Computed values

| crystal | system | functional | remark | 0 K thermochemical threshold energy [eV] |
|---|---|---|---|---|
| CI₂⁻ + Br dissociation channel of electron attachment to an isolated CBrI₂ molecule | - | B2GP-PLYP-D3(BJ)//ωB97X-D3(BJ) | not checked against measurements | 0.31 |
| gas-phase ion-pair dissociation e⁻ + WCl₄(OH) → WCl₃(OH)⁺ + Cl⁻ + e⁻ | - | r2SCAN-D4//ωB97X-D3(BJ) | not checked against measurements | 7.28 |
| gas-phase dissociative electron attachment e⁻ + PhNHMe → C6H6N⁻ (SMILES [NH]c1ccccc1) + CH3 | parent molecule: N-methylaniline | r2SCAN-D4//ωB97X-D3(BJ) | not checked against measurements | 1.26 |
| the gas-phase dissociative ionization e⁻ + CMe2 → CMe + CH3⁺ + 2 e⁻ | - | CCSD(T)//ωB97X-D3(BJ) | not checked against measurements; a ground state's spin is unsure | 13.29 |